Compound, Symmetry, System, Method, Theoretical electronic band gap [eV]
monoclinic PbZr3O7, "P21/m, monoclinic", -, r2SCAN50, 6.93
Li2Ba2ZrS5, C2/m, "(010) surface, 4.0 Å film", HSE06, 3.52
orthorhombic MgRuIn2, "Cmcm, orthorhombic", -, HSE12s, 0.00
Y2FeGa6, -, "(111) thin film, ~15 Å thick, indexed on the ordered crystal's axes, outermost Ga replaced by Zn", PBEsol, 0.00
hexagonal Y2AuCuSi2 (11-20), "P-6m2, hexagonal", film thickness 6.3 Å, HSE12, 0.00
rhombohedral AgBr3, "R-3m, rhombohedral", -, r2SCAN-L, 0.35
ThNiSi, I41md, "(110) surface, 5.7 Å film", r2SCAN+rVV10, 0.00
monoclinic Ca5Ag, "C2/m, monoclinic", -, HSE06, 0.00